Computed values

revTPSS predicts that the Ba-Mg-Cd compound BaMgCd [P-6m2] has a calculated bandgap energy of 0.00 eV.